* Ca$_5$Bi$_3$ (P6$_3$/mcm, hexagonal): r2SCAN+rVV10 density ρ 5.37 g/cm^3, E$_{compound}$ − E$_{competing}$ phases 12 meV/atom, energy of cohesion 3.38 eV per atom, total density of states (TDOS) at E$_F$ 0.10 per eV per atom
* Zn$_3$InAlN$_4$ (Pca2$_1$, orthorhombic): r²SCAN density ρ 5.98 g/cm^3, E$_{compound}$ − E$_{competing}$ phases 42 meV/atom, energy of cohesion 3.64 eV per atom, total density of states (TDOS) at E$_F$ 0.01 per eV per atom